Simulation summary

amorphous InGaZnO4 generated with a cooling rate of 3 K/ps, Ga atom (neighbours O at 1.85, 1.87 and 1.87 Å; nearest metal Ga at 3.15 Å; 1.87 Å from the defect) with the most spin in its sphere at an O vacancy (charge +1; the missing O was bonded to 1 In, 1 Ga and 1 Zn; nearest metals Ga at 1.9 Å, In at 2.1 Å, Zn at 2.2 Å, Ga at 3.6 Å and Ga at 3.7 Å); HSE06 on r²SCAN geometries (remark: not checked against measurements; a learned potential made the glass; this method's Ga and In couplings were 30 to 70% too small in two measured radicals; the isotropic part lacks core polarization; this form is never the stable one in HSE06); isotropic ⁶⁹Ga hyperfine interaction A_iso 2504 MHz; principal value of A(⁶⁹Ga) with the smallest magnitude 2431 MHz; ⁶⁹Ga hyperfine principal value (intermediate in magnitude) 2432 MHz; principal ⁶⁹Ga hyperfine coupling constant of largest magnitude 2649 MHz
amorphous Ga2O3, Ga atom (neighbours O at 1.89, 1.91, 2.05 and 2.13 Å; nearest metal Ga at 3.10 Å; 1.77 Å from the defect) with the most spin in its sphere at an O vacancy (charge +1; the missing O was bonded to 3 Ga; nearest metals Ga at 1.8 Å, Ga at 1.9 Å, Ga at 2.6 Å, Ga at 3.1 Å and Ga at 3.5 Å); HSE06 on r²SCAN geometries (remark: not checked against measurements; a learned potential made the glass; this method's Ga and In couplings were 30 to 70% too small in two measured radicals; the isotropic part lacks core polarization; this form is never the stable one in HSE06); isotropic ⁶⁹Ga hyperfine interaction A_iso 2663 MHz; principal value of A(⁶⁹Ga) with the smallest magnitude 2604 MHz; ⁶⁹Ga hyperfine principal value (intermediate in magnitude) 2606 MHz; principal ⁶⁹Ga hyperfine coupling constant of largest magnitude 2778 MHz
amorphous gallium-zinc oxide (5:1 Ga:Zn), Ga atom (neighbours O at 1.89, 1.89, 1.91 and 1.93 Å; nearest metal Ga at 3.03 Å; 4.75 Å from the defect) at an O vacancy (charge +1; the missing O was bonded to 2 Ga and 1 Zn; nearest metals Ga at 1.7 Å, Ga at 2.5 Å, Zn at 2.8 Å, Ga at 3.4 Å and Ga at 3.6 Å); LAK on r²SCAN geometries (remark: not checked against measurements; a learned potential made the glass; it may ionize in a larger cell; the isotropic part lacks core polarization; this form is never the stable one in HSE06); isotropic ⁶⁹Ga hyperfine interaction A_iso 687 MHz; principal value of A(⁶⁹Ga) with the smallest magnitude 659 MHz; ⁶⁹Ga hyperfine principal value (intermediate in magnitude) 662 MHz; principal ⁶⁹Ga hyperfine coupling constant of largest magnitude 741 MHz